Computed values

- tetragonal CdSb2 (I4122), +1.5% equibiaxial strain in (110), other strain components zero: MS2 density of states within about 0.2 eV of the Fermi level 0.096 states/eV per atom
- WNi6Zn (P4/mmm), -1% biaxial strain in the (001) plane: r²SCAN density of states within about 0.2 eV of the Fermi level 0.241 states/eV per atom, energy relative to the unstrained cell 2.268 meV/atom, mean in-plane stress, positive in tension -3.282 GPa
- Pd8TeS (P-4): r²SCAN density of states within about 0.2 eV of the Fermi level 0.458 states/eV per atom
- tetragonal Mo4C (I41/amd): LDA density of states within about 0.2 eV of the Fermi level 0.770 states/eV per atom
- hexagonal HfNbN2 (P63/mmc), lattice parameters set to HfZrN2 values: LDA+SOC (remark: doubtful) density of states within about 0.2 eV of the Fermi level 0.579 states/eV per atom
- In2NAs (Pmc21): r²SCAN density of states within about 0.2 eV of the Fermi level 0.045 states/eV per atom
- RuB2 (Pmmn), -0.5% biaxial strain in the (100) plane: HISS density of states within about 0.2 eV of the Fermi level 0.103 states/eV per atom, energy relative to the unstrained cell 0.986 meV/atom, mean in-plane stress, positive in tension -3.627 GPa
- cubic RhPt (Pm-3m): TPSS density of states within about 0.2 eV of the Fermi level 1.571 states/eV per atom, mean Fermi velocity 3.489 10⁵ m/s
- tetragonal TiHf2CN2 (I4mm), lattice parameters set to TiNb2CN2 values: GGA-PBEsol density of states within about 0.2 eV of the Fermi level 0.289 states/eV per atom, Drude plasma energy (mean over directions) 6.337 eV, Drude plasma energy (in the basal plane) 6.775 eV, Drude plasma energy (along c) 5.354 eV, resistivity times mean free path, ρλ (mean over directions) 9.344 10⁻¹⁶ Ω m², resistivity times mean free path, ρλ (in the basal plane) 8.323 10⁻¹⁶ Ω m²
- tetragonal HfAgCu (P4/nmm): r²SCAN density of states within about 0.2 eV of the Fermi level 0.507 states/eV per atom, Drude plasma energy (mean over directions) 3.121 eV, Drude plasma energy (in the basal plane) 3.479 eV, Drude plasma energy (along c) 2.237 eV, resistivity times mean free path, ρλ (mean over directions) 21.39 10⁻¹⁶ Ω m², resistivity times mean free path, ρλ (in the basal plane) 16.54 10⁻¹⁶ Ω m²
- AuSn2 (Pnnm), +4.5% biaxial strain in the (010) plane, other dimensions held: TPSS density of states within about 0.2 eV of the Fermi level 0.491 states/eV per atom
- orthorhombic BaSrAlGe (Amm2): r²SCAN+D3(BJ)-ATM+SOC density of states within about 0.2 eV of the Fermi level 0.499 states/eV per atom, mean Fermi velocity 2.856 10⁵ m/s
- Hf2CN (I41/amd): HSE density of states within about 0.2 eV of the Fermi level 0.169 states/eV per atom
- tetragonal Ta4WRu3 (I4/mmm): SCAN density of states within about 0.2 eV of the Fermi level 0.739 states/eV per atom
- gamma''-NbNi3, -0.5% uniaxial strain parallel to [110]: r²SCAN+SOC density of states within about 0.2 eV of the Fermi level 0.397 states/eV per atom, mean Fermi velocity 4.206 10⁵ m/s, energy relative to the unstrained cell 0.256 meV/atom, uniaxial stress, positive in tension -1.410 GPa
- Y3Ru2In (P4/mmm), -1% biaxial strain in the (110) plane: GGA-PBEsol density of states within about 0.2 eV of the Fermi level 0.532 states/eV per atom, energy relative to the unstrained cell 1.814 meV/atom, mean in-plane stress, positive in tension -1.427 GPa